DFT results

| Formula | Space group | Functional | Net moment [μB/atom] |
|---|---|---|---|
| ZnMoSeO₆ | P2₁2₁2, orthorhombic | r2SCAN+rVV10 | 0.00 |
| RbZnTiOF5 | Imma | PBE0 | 0.00 |
| SbF | R3̄m, rhombohedral | vdW-DF-cx | 0.00 |
| TiNi₈Ga₃ | Pm, monoclinic | r2SCAN meta-GGA | 0.00 |